{"compound": "atomic F adsorbed on fluorinated β-Ga2O3(010), with 2.9 terminal F and 8.7 bridging F per nm²", "system": "0.73 adsorbates per nm²", "method": "r2SCAN+rVV10", "remark": "the surface is metastable, as it has a lower form; a bond of the surface opens", "shortest bond from adsorbate F to surface Ga [Å]": 1.91}
{"compound": "atomic F on GaN(0001) with OH on 75% and H2O on 25% of the top Ga atoms", "system": "0.95 adsorbates per nm²", "method": "r2SCAN+rVV10", "remark": "the slab has an unscreened polarization field; the surface is metastable, as it has a lower form; a bond of the surface opens", "shortest bond from adsorbate F to surface Ga [Å]": 1.88, "shortest hydrogen bond (O-H···F, from the surface's H to the acceptor) [Å]": 1.96}